{"formula": "Re3Mn3In2C2", "sg": "P-4m2", "xc": "DFT (PBEsol)", "remark": "not the ground state", "lowest zone-center optical phonon frequency (negative if imaginary) [cm^-1]": 74.43}
{"formula": "orthorhombic Nb2SiS", "sg": "Imm2", "xc": "revTPSS", "remark": "doubtful", "electronic density of states near the Fermi level (within about 0.2 eV) [states/eV per atom]": 0.181}
{"formula": "orthorhombic Ca3ZnF8", "sg": "Cmmm", "case": "-2.4% (100) biaxial strain", "xc": "DFT (PBE)", "remark": "doubtful", "harmonic mean of the directional hole effective masses [m_0]": 3.953}
{"formula": "rhombohedral Ca3Mg3Gd2", "sg": "R-3m", "case": "+2.4% (0001) biaxial strain", "xc": "PET-OMat-S (machine-learned potential)", "V/N [Å³/atom]": 33.6}